{"formula": "electron-induced heterolysis TiF3(NH2) → TiF3⁺ + NH2⁻ in the gas phase", "xc": "B2GP-PLYP-D3(BJ)//ωB97X-D3(BJ)", "remark": "not checked against measurements", "thermochemical threshold at 0 K [eV]": 12.26}